DFT results

Compound & Symmetry & Case & Method & Valence band maximum below the vacuum level [eV] \\
\hline
(011) AlC$_2$N$_4$Na surface & Pnnm & - & r²SCAN & 6.17 \\
(110) BeP$_2$Si surface & I$\bar{4}$2d & - & r²SCAN & 5.85 \\
indium sulfide bromide (InSBr) & P2$_1$/c & (100) face & r²SCAN & 7.23 \\
VReS4 & Pmma & (100) surface & r2SCAN+rVV10 & 5.52 \\
Rb2HgZn2GeTe6 & C2/c & (001) surface & r2SCAN+rVV10 & 4.11 \\
BaB2C16 & C2/m & (001) surface & r²SCAN & 2.03 \\
CsXeF5 & Pnma & (210) surface & r2SCAN+rVV10 & 8.07 \\
ZnAl2Te4 & I-4 & (100) surface & r²SCAN & 5.52 \\
lanthanum copper bismuth antimonide (La$_3$Cu$_3$BiSb$_3$) & R3c & (11$\bar{2}$0) face & r²SCAN & 4.38 \\
Mg4Ta2WO12 & R-3 & (10-17) surface & r²SCAN & 7.11 \\
beryllium aluminate (BeAl$_2$O$_4$) & R$\bar{3}$ & (10$\bar{1}$0) face & r²SCAN & 6.39 \\
(010) AlMgP$_3$Si surface & Cm & - & r²SCAN & 5.73 \\